Computed values

According to DFT-PBEsol, a neutral Sb-on-Se antisite defect (next to 3 Sb) in a sheet of BiSbSe$_3$ (under +1.5% of biaxial strain in its plane, 35-atom cell) has a distance between the outermost atomic planes of 7.170 Å, a mean outward displacement of first-shell atoms from the defect site of -0.061 Å and a displacement d$_{max}$ of the most displaced host atom of 0.085 Å.
According to DFT-PBEsol, a (11-20)-oriented InF$_3$ surface (space group R-3c) (13.5 Å film) has a valence band maximum below the vacuum level of 9.59 eV.
According to r²SCAN+D4, CuAg$_3$Br$_4$ (space group P-43m) has a compression modulus of 38 GPa.
In experiments on AlN (phase not stated), the band gap is 6.2 eV (extrapolated to 0 K, Varshni fit). According to rVV10, rock salt AlN has a computed VBM–CBM gap of 4.59 eV.
At the RPBE level, SnSi$_3$O$_8$ (space group C2/m) (remark: doubtful: it includes the strain energy of another functional's geometry) shows a ΔH$_f$ of -1.99 eV atom⁻¹.
Measurements on bulk CuBiS2 (Pnma) find a band gap of 1.65 eV (approximate value). According to DFT-PBEsol, the (1 0 0) face of emplectite (CuBiS$_2$) (9.2 Å film) has a computed VBM–CBM gap of 0.36 eV.
At the MACE-MPA-0 (machine-learned potential) level, a sheet of MnBi$_2$Te$_4$ (space group R-3m) (1 layer) (remark: doubtful: it includes the strain energy of another functional's geometry) shows a ΔH$_f$ of -0.21 eV atom⁻¹.
According to DFT-HSE06, AlIn$_3$As$_4$ (space group P-43m) has a computed VBM–CBM gap of 1.07 eV.
According to DFT-PBE, a neutral missing Ni atom (site 1 of 2) in Ni$_3$Al$_5$ (space group C2/m) (32-atom cell, Al-rich) (remark: doubtful: it includes the strain energy of another functional's geometry) has a defect formation energy of 0.94 eV.
According to DFT-PBEsol, AsP$_2$N$_5$ (space group Cm) has a longitudinal acoustic velocity (polycrystalline average) of 7.384 km s⁻¹, a v$_t$ (polycrystal) of 4.636 km s⁻¹ and a Debye temperature from elastic wave velocities of 702.5 K.
At the DFT-PBE level, CdZnSSe (space group Cm) shows an a of 15.27 Å, a b-axis length of 4.102 Å and a lattice constant c of 9.845 Å.
According to r²SCAN+rVV10, a neutral missing K atom (4-fold site) in K$_3$TaO$_8$ (space group I-42m) (24-atom cell) has a net spin magnetization integrated over the cell of 1 Bohr magnetons and a maximum local spin moment of 0.108 Bohr magnetons.
At the DFT-PBEsol level, a neutral missing Si atom (next to 1 Mo, 5 Si, 3 Ta and 1 W) in TaWMoSi$_6$ (space group Fmm2) (27-atom cell) (remark: doubtful: the average over energy may be far from the value at the Fermi level itself, and can even change the other way) shows a density of states within about 0.4 eV of the Fermi energy of 0.374 states/eV per atom.
At the DFT-r2SCAN level, a (11-20)-oriented PbSnSe$_2$ surface (space group R-3m) (13.0 Å film) shows a valence band maximum below the vacuum level of 4.58 eV.
According to DFT-PBEsol, Y$_3$Ga$_2$InN$_6$ (space group Cm) has an average volume per atom of 12.5 Å³/atom.
At the PET-OMAD-S (machine-learned potential) level, HfZrN$_2$ (space group P-6m2) shows a compression modulus of 236 GPa.
At the DFT (LDA) level, Hg substituting for Zn in Zn2Al5 (space group C2/m) (1 in 10) shows a density of states within about 0.4 eV of the Fermi energy of 0.354 states/eV per atom.
At the DFT-PBEsol level, Ge-site As in zinc blende SiGe (12.5% As) shows a computed gap between the highest occupied and lowest unoccupied levels of 0.000 eV.
According to DFT-PBEsol, a neutral Ga-on-Sb antisite (site 1 of 2) in Ga2PSb (space group R3m) (32-atom cell) has a computed gap between the highest occupied and lowest unoccupied levels of 0.000 eV.
At the DFT-PBEsol level, Cd-site Ga in HgCdSTe (space group P-4m2) (12.5% Ga) (remark: doubtful: the cell isn't fully relaxed) shows a computed gap between the highest occupied and lowest unoccupied levels of 0.000 eV.
According to DFT-PBEsol, the (110) surface of tetragonal GeS2 (space group I-42d) (11.8 Å film) has a valence band maximum below the vacuum level of 6.63 eV.
At the PET-OMat-S (machine-learned potential) level, Li$_4$Mg$_3$Bi (space group Im-3m) shows an average volume per atom of 20.4 Å³/atom.
According to DFT-PBE, the (010) surface of Mo2C (space group Pbcn) (12.0 Å film) has a density of states within about 0.2 eV of the Fermi energy of 0.617 states/eV per atom.
At the AM05 level, hexagonal antiperovskite LiBa$_3$N shows a computed VBM–CBM gap of 0.00 eV.
At the PET-MAD-S 1.6 (machine-learned potential) level, Zn substituting for In in In3GaN4 (space group P-43m) (1 in 12) shows a substitution energy of 1.04 eV.
According to DFT-PBE, InGaPSb (space group Pmm2) (remark: doubtful: it includes the strain energy of another functional's geometry) has a ΔH$_{mix}$ relative to In$_2$PSb (P-4m2) and Ga$_2$PSb (P-4m2) of 15.00 meV per atom.
According to DFT (LDA), Hf$_2$Zr$_4$C$_3$N$_3$ (space group C2/m) has an average volume per atom of 11.9 Å³/atom.
At the PBE+rVV10L level, Mo-site Pb in WMoGeSi$_3$ (space group P4mm) (1 in 4) (remark: doubtful: it includes the strain energy of another functional's geometry) shows a substitution energy of 7.35 eV.
At the DFT (LDA) level, a (001) film of NiSi (about 8 Å thick, with Ge for the outermost Si) shows a work function of 4.76 eV.
According to PBE+D3(BJ), Mg3Zn2CdS3Se3 (space group P31m) has a ΔH$_f$ of -1.04 eV atom⁻¹.
At the DFT-PBE level, a (1 0 0)-oriented SnSiO$_4$ surface (space group P-42$_1$m) (6.8 Å film) shows a valence band maximum below the vacuum level of 7.66 eV.
According to DFT-r2SCAN, a neutral missing vanadium atom (site 3 of 3) in TaVN$_2$ (space group P3) (36-atom cell, from the pure elements) has a defect formation energy of 4.04 eV.